r2SCAN with HSE06 band edges gives O on P's site in Ca3Ga2P4 (C2/c) (site 8f at 0.15 0.09 0.94) (remark: further charges may be stable) an E_ZPL (hole capture, initial charge -1) of 0.91 eV, a Franck-Condon shift dFC for capture of a hole by a center of charge -1 of 0.55 eV, a mean phonon energy ħω for hole capture at q = -1 of 28 meV, a lower bound on the HR factor for hole capture at charge -1 of 19.7 and a classical barrier for nonradiative hole capture in charge state -1 of 0.06 eV.